Computed values

MoSTe (R3m) (at 2 GPa) was studied in DFT (PBE) (remark: doubtful: the gap is so narrow that the bands may be inverted), where its conduction-band effective mass equals 0.53 m_0.
Within DFT (PBEsol), orthorhombic PtPdTe₂ (Pmmm) (-1.5% axial strain in the [001] direction) is found to have a density of states N(E) averaged over approximately EF ± 0.2 eV of 0.155 states/eV per atom, a mean magnitude of the group velocity on the Fermi surface of 5.973 10⁵ m/s and a strain energy of 1.035 meV/atom.
Within DFT (PBE), a two-dimensional crystal of tin telluride (uniaxial strain of +0.75% in the sheet plane, transverse to the shortest primitive vector) (remark: doubtful: the k-points may have missed a band edge, or a crossing of bands) is found to have an electron affinity (EA) of 3.46 eV.
Within WC, hexagonal PbHgMn₄ (P6̄m2) (-1.2% (101̄0) biaxial strain) is found to have a net magnetization of 0.04 μB per atom.
Within DFT (PBEsol), orthorhombic Zr₂HfPb₃O₉ (Cmmm) (remark: doubtful) is found to have a harmonic average of the effective mass of holes over crystal directions of 0.503 m_0.
trigonal Ga₂YN₃ (P3̄m1) was studied in DFT-LDA, where its mean atomic volume equals 10.7 Å3/atom.
LiBiSn2O6 (P4/mmm) was studied in DFT (PBE), where its theoretical electronic band gap equals 1.59 eV.
Within PET-OMat-S (machine-learned potential), rhombohedral copper antimony ditelluride (R3m) (remark: without LO-TO splitting) is found to have a highest-frequency Γ mode without LO–TO splitting of 180 1/cm.
A two-dimensional crystal of AlPN₂ (in-plane strain: +1.6%, biaxial) was studied in HSE06 hybrid DFT, where its electron affinity (EA) equals 4.11 eV.
Within DFT (PBEsol), tetragonal Ni₃Co₂Si₁₀ (I4/mmm) (-4.5% (001) biaxial strain) is found to have a density of states N(E) averaged over approximately EF ± 0.4 eV of 0.216 states/eV per atom, a strain energy of 39.59 meV/atom and an average in-plane stress (tensile positive) of -11.36 GPa.
monoclinic MnSeTe (P2₁/c) (-2.4% axial strain in the [001] direction) was studied in DFT (PBEsol), where its mean atomic volume equals 19.2 Å3/atom.
Within DFT (PBE), tetragonal ordered Ba₀.₅Sr₀.₅ZrO₃ (P4/mmm) is found to have a theoretical minimum direct energy gap of 3.578 eV.